Task: estimate the rev-vdW-DF2 result for monoclinic ZrHf₂Se₃S₃ [Cm].
Answer: E_f -1.54 eV/atom

Task: estimate the HSE result for a neutral B vacancy (V_B) (site 1 of 3) in monoclinic Ga₂Al₂B₃P₇ [Cm] (vs. pure elements, 42 atoms/cell) (remark: doubtful: it includes the strain energy of another functional's geometry).
Answer: defect formation enthalpy ΔHf 3.18 eV